We ran DFT (r2SCAN) on GeNiPdSi (Pm) (SL with (m, n) = (1, 1)) (remark: doubtful: it includes the strain energy of another functional's geometry) and found that its heat of formation is -0.38 eV per atom.